Calculated properties

| crystal | space group | case | functional | remark | result |
|---|---|---|---|---|---|
| SiC | P6₃mc | polytype 4H, laterally constrained uniaxial deformation normal to (112̄0) | r²SCAN | - | in-plane normal stress σ_[0001] at σ_max (+ for tension) 7.21 GPa; in-plane normal stress component orthogonal to [0001] at the stress maximum (positive if tensile) 14.1 GPa; shortest interatomic distance d(Si–C) at the highest stress for pairs that were neighbours before straining 1.88 Å; max. Si-C interatomic distance at max. stress (zero-strain neighbor list) 2.23 Å |
| Cu | Fm3̄m | (111) biaxial tension, equal in-plane strains, zero out-of-plane normal stress | r²SCAN | past the first instability in r2SCAN | in-plane normal stress σ_[11̄0] at σ_max (+ for tension) 15.9 GPa; in-plane normal stress component orthogonal to [11̄0] at the stress maximum (positive if tensile) 15.9 GPa; d_min(Cu–Cu) at peak stress (neighbor pairs of the unstrained lattice) 2.48 Å; length of the longest original Cu–Cu bond at the stress maximum 2.88 Å |